At the r2SCAN+rVV10 level, triclinic TlCu2TeCl8 in No. 2 shows an energy of formation of -0.8 eV/atom.

According to r2SCAN, a random alloy of Tc0.067Si0.933C in No. 216 has an energy of formation of -0.2 eV/atom.

According to r2SCAN, a random alloy of ZnGe0.75Si0.25P2 in I-42d has an energy of formation of -0.3 eV/atom.

According to r2SCAN+rVV10, a random alloy of Cu2GeTe2.267S0.733 in No. 44 has an energy of formation of -0.1 eV/atom.

According to r2SCAN+U, a random alloy of LaV0.75Rh0.25O3 in P21/c has an energy of formation of -3.1 eV/atom.

According to r2SCAN+rVV10, rhombohedral Sb2Te2S in No. 166 has an energy of formation of -0.2 eV/atom.

According to r2SCAN+rVV10, a random alloy of Bi2Ge0.25Mn0.75Te4 in No. 166 has an energy of formation of -0.3 eV/atom.

At the r2SCAN+rVV10 level, monoclinic chromium antimony trisulfide (CrSbS3) in No. 11 shows an energy of formation of -0.6 eV/atom.

According to r2SCAN+rVV10, Tl2HfI5Cl in I4mm has an energy of formation of -1.0 eV/atom.

According to r2SCAN+rVV10, rhombohedral UH2Br in No. 166 has an energy of formation of -0.9 eV/atom.

At the r2SCAN level, tetragonal Sr2Ca2P2O in No. 139 shows an energy of formation of -1.9 eV/atom.

According to r2SCAN+rVV10, a random alloy of WTe0.233Se1.767 in P63/mmc has an energy of formation of -0.5 eV/atom.

At the r2SCAN level, a random alloy of Mn0.5Hf0.5CoGe in Pnma shows an energy of formation of -0.4 eV/atom.

According to r2SCAN+rVV10, rhombohedral BaSn2As2 in No. 166 has an energy of formation of -0.7 eV/atom.

According to r2SCAN, a random alloy of B0.969Mo0.031P in F-43m has an energy of formation of -0.4 eV/atom.

According to r2SCAN, a random alloy of Pt2Si0.75Sn2.25 in No. 194 has an energy of formation of -0.5 eV/atom.

At the r2SCAN level, tetragonal WMo5Al2 in No. 115 shows an energy of formation of -0.2 eV/atom.

According to r2SCAN+rVV10, CaHAsO4·H2O in Pbcn has an energy of formation of -1.8 eV/atom. Measurements on it find a formation enthalpy of -410 kcal/mol for CaHAsO4(H2O), or -1.78 eV/atom (298 K).

According to r2SCAN, orthorhombic Ca2BiO2(AsO4) in No. 36 has an energy of formation of -2.3 eV/atom.

According to r2SCAN+rVV10, tetragonal BaScGe in No. 129 has an energy of formation of -0.7 eV/atom.

According to r2SCAN, a random alloy of PtFe2.25Cu0.75 in No. 221 has an energy of formation of -0.1 eV/atom.

At the r2SCAN level, a random alloy of LuTa0.35Nb0.65O4 in No. 15 shows an energy of formation of -3.5 eV/atom.

At the r2SCAN+rVV10 level, SrZn in P63/mmc shows an energy of formation of -0.2 eV/atom.

At the r2SCAN level, a random alloy of CuSc0.9Al0.1O2 in No. 166 shows an energy of formation of -2.5 eV/atom.